According to r²SCAN, tetragonal AlZnTiSc (I-4m2, #119) has a number of 3d electrons per scandium atom in filled states of 2.1, a normalized first moment of the occupied Sc 3d projected density of states about EF of -1.78 eV, a number of 3d electrons per titanium atom in filled states of 3.0, a normalized first moment of the occupied Ti 3d projected density of states about EF of -1.37 eV, a number of 3d electrons per zinc atom in filled states of 9.9 and a normalized first moment of the occupied Zn 3d projected density of states about EF of -7.28 eV.
According to r2SCAN+U, orthorhombic GaCu2TbSr2O7 (Ima2, #46) has a number of 4p electrons per gallium atom in filled states of 0.8, an occupied Ga 4p band center relative to the valence band maximum of -3.25 eV, a number of 2p electrons per oxygen atom in filled states of 5.1 and an occupied O 2p band center relative to the valence band maximum of -2.48 eV.